DFT results

[GGA-PBEsol] Nb (space group Cccm), (001) surface, 7.2 Å film: γ_surf = 2.12 J/m^2 [experiment: Nb (Im-3m): mean surface energy 2.1 J/m² (high temperature, near melting point)]
[r²SCAN] (100) YNiGe2 surface (space group No. 63), 8.1 Å thin film: γ_surf = 1.34 J/m^2
[MS-PBEl] FrNaH2 (space group P4/nmm), (100) surface, 13.5 Å film (remark: doubtful: it includes the strain energy of another functional's geometry): γ_surf = 0.17 J/m^2
[PET-OMAD-S (machine-learned potential)] TiSnS4 (space group P21/c), (001) surface, 12.2 Å film: γ_surf = -0.20 J/m^2
[GGA-PBEsol] (10-10) AgGa3Al surface (space group No. 186), 5.1 Å thin film: γ_surf = 0.70 J/m^2
[r²SCAN] Ca2NH (space group R-3m), (11-20) surface, 7.1 Å film: γ_surf = 1.24 J/m^2
[r²SCAN] CaPdZnGa (space group R3m), (11-20) surface, 6.5 Å film: γ_surf = 0.99 J/m^2
[r2SCAN+SOC] (11-20) Cd2HgSSe2 surface (space group No. 156), 10.6 Å thin film (remark: doubtful: it includes the strain energy of another functional's geometry): γ_surf = 0.32 J/m^2
[vdW-DF3-opt1] (100) Ba3Sn2 surface (space group No. 96), 9.8 Å thin film (remark: doubtful: it includes the strain energy of another functional's geometry): γ_surf = 0.67 J/m^2
[GGA-PBEsol] Cs2AgVS4 (space group Fddd), (010) surface, 13.9 Å film: γ_surf = 0.22 J/m^2
[HSE] (110) Y4ScCu5 surface (space group No. 123), 9.6 Å thin film (remark: doubtful: it includes the strain energy of another functional's geometry): γ_surf = 1.16 J/m^2
[MS-B86bl] (010) Ca2GaSi surface (space group No. 38), 13.2 Å thin film (remark: doubtful: it includes the strain energy of another functional's geometry): γ_surf = 0.94 J/m^2
[EAM (force field)] TiTaFeCo (space group F-43m), (110) surface, 6.3 Å film: γ_surf = 1.97 J/m^2
[r²SCAN] (001) perovskite gadolinium manganite surface, 10.6 Å thin film (remark: not the ground state): γ_surf = 1.25 J/m^2
[HSE] (010) CsRbPdSe2 surface (space group No. 44), 7.6 Å thin film: γ_surf = 0.34 J/m^2
[HSE] (100) AgCu surface (space group No. 129), 7.1 Å thin film (remark: doubtful: it includes the strain energy of another functional's geometry): γ_surf = 1.11 J/m^2